First-principles data

At the r²SCAN+rVV10 level, a wurtzite Al<sub>0.67</sub>Sc<sub>0.33</sub>N(0001) capacitor with short-circuited Mo(110) electrodes (8 cation planes thick, ordered alloy with zigzag chains of the rarer cation, bcc Mo strained to fit the film, abrupt single-domain model, with Al in place of all the outermost cations at its top interface, polarized toward the top interface, planes counted from the interface that the polarization points away from) (remark: not checked against measurements) shows an out-of-plane polar cation-anion offset in cation plane 7 of 0.52 Å and an out-of-plane polar cation-anion offset in cation plane 8 of 0.53 Å.